- a-SiO2 with 4.1 OH/nm², reaction O-H* + O-SiH2(NEt2)* → (O)2SiH2* + HNEt2 (later ligand exchange; following O-H* + SiH2(NEt2)2 → O-SiH2(NEt2)* + HNEt2; the grafted Si is bonded to one O of the surface), 1.45 nm² slab cell: transition-state theory on HSE06-D3(BJ)//r2SCAN+rVV10 (remark: r2SCAN+rVV10 missed its lab check on barriers; may be largely strain; one patch of a glass that a learned potential made) log10 of the rate constant in s⁻¹ at 100 °C 3.9, log10 of the rate constant in s⁻¹ at 200 °C 5.7, log10 of the rate constant in s⁻¹ at 300 °C 6.9, log10 of the rate constant in s⁻¹ at 400 °C 7.7
- otherwise clean Si(001)-2×1, strained by −3.0% in its plane, reaction SiH2* → SiH* + H* (decomposition of an adsorbed fragment; the group's H moves to a surface Si atom that is bonded to its site) bridging neighbouring atoms of two dimers in one row (Si and Si), 2.22 nm² cell: transition-state theory on rev-vdW-DF2//r2SCAN+rVV10 (remark: r2SCAN+rVV10 missed its lab check on barriers; a spin crossing wasn't calculated; a state with two lone dangling bonds may have a lower, spin-polarized form) log10 of the rate constant in s⁻¹ at 400 °C 7.8, log10 of the rate constant in s⁻¹ at 600 °C 9.0, log10 of the rate constant in s⁻¹ at 800 °C 9.7, log10 of the rate constant in s⁻¹ at 1000 °C 10.3
- clean 2×1 surface of pseudomorphic Si0.5Ge0.5(001) with the Si in-plane lattice parameter (in-plane strain −2.0%), reaction PH3(g) → PH2* + H* (dissociative adsorption) at the two atoms of one dimer (bare Ge and bare Ge), 2.36 nm² slab cell: transition-state theory on rev-vdW-DF2//r2SCAN+rVV10 (remark: r2SCAN+rVV10 missed its lab check on barriers; one random arrangement of the alloy; the adsorbed state is at another site) log10(k/s⁻¹) from the adsorbed state at 400 °C 3.9, log10(k/s⁻¹) from the adsorbed state at 600 °C 5.9, log10(k/s⁻¹) from the adsorbed state at 800 °C 7.1, log10(k/s⁻¹) from the adsorbed state at 1000 °C 8.0